First-principles data

crystal  symmetry  case  functional  remark  energy to exchange two nearby atoms [eV]
γ2-Mn₅Al₈  R3m  interchange of one Al atom and one Mn atom, charge: 0  r2SCAN  -  -1.41
BiCuOSe (bismuth copper selenium oxide)  P4/nmm  interchange of one Bi atom and one Cu atom, charge: 0  r2SCAN  -  2.97
Ga₂Te₅ (digallium pentatelluride)  I4/m  interchange of one Ga atom and one Te atom, charge: 0  r2SCAN+rVV10  -  2.62
AuSn  Cmcm  interchange of one Au atom and one Sn atom, charge: 0  r2SCAN  -  0.70
Ba2InNbO6  Fm-3m  In and Nb on each other's sites, charge: 0  r2SCAN  -  0.95
ordered Mg₀.₂Cd₀.₈S  R3m  interchange of one Cd atom and one Mg atom, charge: 0  r2SCAN+rVV10  -  -0.05
pyrochlore praseodymium ruthenate  -  interchange of one Pr atom and one Ru atom, charge: 0  r2SCAN  -  3.05
Sb2O3  Pccn  O and Sb on each other's sites, charge: 0  r2SCAN  ends as another defect, in which an exchanged atom lies far from the site that it was given  2.59
AlTi₃N₄  Pm3̄m  interchange of one Al atom and one Ti atom, charge: 0  r2SCAN  -  -1.74
HfNiAl  P6̄2m  interchange of one Al atom and one Ni atom, charge: 0  r2SCAN  -  1.50
Hf₆CoGa₂  P6̄2m  interchange of one Co atom and one Ga atom, charge: 0  r2SCAN  -  1.17
BaTm2O4  Pnma  Ba and Tm on each other's sites, charge: 0  r2SCAN  -  2.59
BaMg₂Ge₂  I4/mmm  interchange of one Ge atom and one Mg atom, charge: 0  r2SCAN  -  1.98
H-type lanthanum pyrosilicate  -  interchange of one La atom and one Si atom, charge: 0  r2SCAN  ends as another defect, in which an exchanged atom lies far from the site that it was given  4.89
CaAl9ZrO15(BO3)  P63/m  B and Zr on each other's sites, charge: 0  r2SCAN  ends as another defect, in which an exchanged atom lies far from the site that it was given  2.12
CaPtSi  P2₁3  interchange of one Pt atom and one Si atom, charge: 0  r2SCAN  -  2.47